Computed values

With r2SCAN+rVV10, we obtain for cubic lanthanum hafnate (110) on top of cubic zinc sulfide (110) an interfacial work of separation of 0.781 J/m^2, a shortest nearest-neighbor distance across the interface of 1.97 angstrom and an interfacial dipole energy of -1.49 eV.

With r2SCAN+rVV10 with HSE06 band edges, we obtain for ruthenium(0001)/Sr-terminated strontium stannate (010) an n-SBH of 0.516 eV.

Calculations on I4/m XeIF7(001) on I41/a CaZnF4(001) with r2SCAN+rVV10 yield an interfacial work of separation of 0.153 J/m^2, a shortest nearest-neighbor distance across the interface of 2.56 angstrom and an interfacial dipole energy of -0.511 eV.

Calculations on monolayer SnSe2 on Pd(100) with r2SCAN+rVV10 (remark: the sheet didn't stay whole) yield a work per unit area to rigidly separate the interface of 4.40 J/m^2, an interface distance d of 1.60 angstrom, a WF of the contact of 5.16 eV and a ΔE_vac on adding the sheet of -0.0158 eV.

With a fit to the RPA's screening (on r2SCAN's bands), we obtain for SrSc2Te4 [Pnma, orthorhombic] an inverse screening length of 1.19 Å⁻¹.

Calculations on the gallium arsenide (110)/copper interface with DFT-r2SCAN yield an areal energy density of the interface of 1.10 J/m^2.

Calculations on a CrY/amorphous hafnium oxide gate stack with r2SCAN with HSE06 band edges (remark: a learned potential made the glass; doubtful) yield a p-SBH of 4.59 eV.

With r2SCAN+rVV10 with HSE06 band edges, we obtain for P-4m2 InGaSb2(001) [zincblende (100)] on Cmce Ba2PdF6(100) a valence-band edge of InGaSb2 above that of Ba2PdF6 of 3.05 eV and a conduction-band edge of InGaSb2 above that of Ba2PdF6 of -0.863 eV.